Calculated properties

With PBEsol, we obtain for a $\mathrm{W_{Al}}$ center in AlSb (space group F$\bar{4}$3m, #216) (+1 charge state with 2 unpaired e⁻) an on-site force constant of W along the softest direction of 13.7 eV/Å², a W self-force constant in the principal direction of intermediate stiffness of 14.1 eV/Å² and a largest eigenvalue of the on-site force-constant matrix of W of 14.2 eV/Å².